Computed values

1. the second intermediate in the aqueous cleavage of the B-O bond of B(OH)2-OSi(OH)3 (a cluster model of borosilicate glass) by water, 4 further explicit waters, in pure water, associative path; at this point: adduct: ωB97M-V/SMD//B3LYP-D4 B-O WBO (bond to leaving group) 0.68, IAO charge on the central B atom 0.88 e, leaving O atom charge (IAO) -0.89 e